Computed values

LDA predicts that a two-dimensional crystal of PbPTe<sub>3</sub> (R-3) (layer count 1) has a calculated E<sub>g</sub> (direct) of 1.204 eV. HSE06@PBE gives Mg<sub>4</sub>S<sub>2</sub>SeTe (P3m1) a calculated E<sub>g</sub> (direct) of 2.216 eV.